{"compound": "Ag3B5O9", "space_group": "P212121", "method": "DFT-r2SCAN", "average net Bader charge per Ag atom [e]": 0.67, "average net Bader charge per B atom [e]": 2.44, "average net Bader charge per O atom [e]": -1.58}
{"compound": "Rh6BSb2", "space_group": "C2/m", "method": "DFT-r2SCAN", "average net Bader charge per Rh atom [e]": -0.27, "average net Bader charge per B atom [e]": 0.21, "average net Bader charge per Sb atom [e]": 0.72}
{"compound": "RbFe3P3O8F6", "space_group": "C2/c", "method": "r²SCAN+U", "average net Bader charge per Rb atom [e]": 0.93, "average net Bader charge per Fe atom [e]": 1.58, "average net Bader charge per P atom [e]": 3.90, "average net Bader charge per O atom [e]": -1.55, "average net Bader charge per F atom [e]": -0.83}
{"compound": "C10H13N3O3", "space_group": "P-1", "method": "r²SCAN+rVV10", "average net Bader charge per C atom [e]": 0.31, "average net Bader charge per H atom [e]": 0.13, "average net Bader charge per O atom [e]": -0.79, "average net Bader charge per N atom [e]": -0.80}
{"compound": "Sc4P3Te", "space_group": "P63/mmc", "method": "DFT-r2SCAN", "average net Bader charge per Sc atom [e]": 1.67, "average net Bader charge per P atom [e]": -1.81, "average net Bader charge per Te atom [e]": -1.26}
{"compound": "C2H5BrN6PbS", "space_group": "P21/c", "method": "r²SCAN+rVV10", "average net Bader charge per Pb atom [e]": 1.27, "average net Bader charge per C atom [e]": 1.20, "average net Bader charge per N atom [e]": -0.83, "average net Bader charge per H atom [e]": 0.43, "average net Bader charge per S atom [e]": -0.14, "average net Bader charge per Br atom [e]": -0.71}
{"compound": "BaPbSi2O6", "space_group": "Cmcm", "method": "DFT-r2SCAN", "average net Bader charge per Ba atom [e]": 1.67, "average net Bader charge per Pb atom [e]": 1.38, "average net Bader charge per Si atom [e]": 3.33, "average net Bader charge per O atom [e]": -1.62}
{"compound": "YFe2GeC", "space_group": "Cmcm", "method": "DFT-r2SCAN", "average net Bader charge per Y atom [e]": 1.82, "average net Bader charge per Fe atom [e]": 0.25, "average net Bader charge per Ge atom [e]": -0.78, "average net Bader charge per C atom [e]": -1.55}
{"compound": "K2Na4Be2O5", "space_group": "P42/mnm", "method": "DFT-r2SCAN", "average net Bader charge per K atom [e]": 0.79, "average net Bader charge per Na atom [e]": 0.85, "average net Bader charge per Be atom [e]": 1.73, "average net Bader charge per O atom [e]": -1.68}
{"compound": "NaLi4F6", "space_group": "Cmcm", "method": "DFT-r2SCAN", "average net Bader charge per Na atom [e]": 0.90, "average net Bader charge per Li atom [e]": 0.91, "average net Bader charge per F atom [e]": -0.76}
{"compound": "CuInMo2O8", "space_group": "C2/c", "method": "DFT-r2SCAN", "average net Bader charge per Cu atom [e]": 1.06, "average net Bader charge per In atom [e]": 2.06, "average net Bader charge per Mo atom [e]": 2.79, "average net Bader charge per O atom [e]": -1.09}
{"compound": "VNi2Al5", "space_group": "I4/mmm", "method": "DFT-r2SCAN", "average net Bader charge per V atom [e]": 0.04, "average net Bader charge per Ni atom [e]": -2.28, "average net Bader charge per Al atom [e]": 0.90}
{"compound": "Y2TiIr3Si4", "space_group": "P-4m2", "method": "DFT-r2SCAN", "average net Bader charge per Y atom [e]": 1.79, "average net Bader charge per Ti atom [e]": 1.32, "average net Bader charge per Ir atom [e]": -2.30, "average net Bader charge per Si atom [e]": 0.50}
{"compound": "FeIr2Pt", "space_group": "I-4m2", "method": "DFT-r2SCAN", "average net Bader charge per Fe atom [e]": 0.91, "average net Bader charge per Ir atom [e]": -0.24, "average net Bader charge per Pt atom [e]": -0.44}
{"compound": "C14H10F4N2O4", "space_group": "P-1", "method": "r²SCAN+rVV10", "average net Bader charge per C atom [e]": 0.59, "average net Bader charge per H atom [e]": 0.19, "average net Bader charge per O atom [e]": -1.22, "average net Bader charge per N atom [e]": -1.32, "average net Bader charge per F atom [e]": -0.67}
{"compound": "Sc2MnAl3", "space_group": "R-3m", "method": "DFT-r2SCAN", "average net Bader charge per Sc atom [e]": 1.40, "average net Bader charge per Mn atom [e]": -1.06, "average net Bader charge per Al atom [e]": -0.58}
{"compound": "Mg2Pd5In", "space_group": "Pbam", "method": "DFT-r2SCAN", "average net Bader charge per Mg atom [e]": 1.61, "average net Bader charge per Pd atom [e]": -0.75, "average net Bader charge per In atom [e]": 0.52}
{"compound": "Bi2OS2", "space_group": "P4/nmm", "method": "r²SCAN+rVV10", "average net Bader charge per Bi atom [e]": 1.58, "average net Bader charge per O atom [e]": -1.23, "average net Bader charge per S atom [e]": -0.97}
{"compound": "Na2V3O5(PO4)2", "space_group": "Pccn", "method": "r²SCAN+U", "average net Bader charge per Na atom [e]": 0.91, "average net Bader charge per V atom [e]": 2.29, "average net Bader charge per P atom [e]": 3.89, "average net Bader charge per O atom [e]": -1.27}
{"compound": "Sc3RhIn2AlGe2", "space_group": "Amm2", "method": "DFT-r2SCAN", "average net Bader charge per Sc atom [e]": 1.52, "average net Bader charge per Rh atom [e]": -2.27, "average net Bader charge per In atom [e]": -0.09, "average net Bader charge per Al atom [e]": 1.55, "average net Bader charge per Ge atom [e]": -1.83}
{"compound": "K3PbMn2Cl9", "space_group": "P-3m1", "method": "r²SCAN+U+rVV10", "average net Bader charge per K atom [e]": 0.90, "average net Bader charge per Pb atom [e]": 1.34, "average net Bader charge per Mn atom [e]": 1.46, "average net Bader charge per Cl atom [e]": -0.77}
{"compound": "CsGdCdTe3", "space_group": "Cmcm", "method": "r²SCAN+rVV10", "average net Bader charge per Cs atom [e]": 0.79, "average net Bader charge per Gd atom [e]": 1.77, "average net Bader charge per Cd atom [e]": 0.48, "average net Bader charge per Te atom [e]": -1.01}
{"compound": "CsRb3K2I6", "space_group": "C2/m", "method": "r²SCAN+rVV10", "average net Bader charge per Cs atom [e]": 0.80, "average net Bader charge per Rb atom [e]": 0.82, "average net Bader charge per K atom [e]": 0.84, "average net Bader charge per I atom [e]": -0.82}
{"compound": "AgCrZrS4", "space_group": "Cm", "method": "DFT-r2SCAN", "average net Bader charge per Ag atom [e]": 0.54, "average net Bader charge per Cr atom [e]": 1.40, "average net Bader charge per Zr atom [e]": 2.18, "average net Bader charge per S atom [e]": -1.03}
{"compound": "BiAs3S6", "space_group": "P21/m", "method": "r²SCAN+rVV10", "average net Bader charge per Bi atom [e]": 1.36, "average net Bader charge per As atom [e]": 0.91, "average net Bader charge per S atom [e]": -0.68}
{"compound": "SrPdGe3", "space_group": "I4mm", "method": "DFT-r2SCAN", "average net Bader charge per Sr atom [e]": 1.41, "average net Bader charge per Pd atom [e]": -0.78, "average net Bader charge per Ge atom [e]": -0.21}
{"compound": "BaLaNiNbO6", "space_group": "P1", "method": "r²SCAN+U", "average net Bader charge per Ba atom [e]": 1.57, "average net Bader charge per La atom [e]": 2.17, "average net Bader charge per Ni atom [e]": 1.35, "average net Bader charge per Nb atom [e]": 2.80, "average net Bader charge per O atom [e]": -1.31}
{"compound": "beta-lithium aluminum hydride", "method": "r²SCAN+rVV10", "average net Bader charge per Li atom [e]": 0.91, "average net Bader charge per Al atom [e]": 2.32, "average net Bader charge per H atom [e]": -0.81}
{"compound": "C44H28LiN4", "space_group": "P-1", "method": "r²SCAN+rVV10", "average net Bader charge per Li atom [e]": 0.90, "average net Bader charge per C atom [e]": 0.06, "average net Bader charge per N atom [e]": -1.26, "average net Bader charge per H atom [e]": 0.06}
{"compound": "AgSn2Sb3", "space_group": "Cc", "method": "r²SCAN+rVV10", "average net Bader charge per Ag atom [e]": -0.13, "average net Bader charge per Sn atom [e]": 0.35, "average net Bader charge per Sb atom [e]": -0.19}
{"compound": "Cd6FeO8", "space_group": "I4/mmm", "method": "r²SCAN+U", "average net Bader charge per Cd atom [e]": 1.28, "average net Bader charge per Fe atom [e]": 1.94, "average net Bader charge per O atom [e]": -1.20}
{"compound": "C3H8ClNO2", "space_group": "P21/c", "method": "r²SCAN+rVV10", "average net Bader charge per C atom [e]": 0.79, "average net Bader charge per H atom [e]": 0.24, "average net Bader charge per O atom [e]": -1.20, "average net Bader charge per N atom [e]": -1.16, "average net Bader charge per Cl atom [e]": -0.76}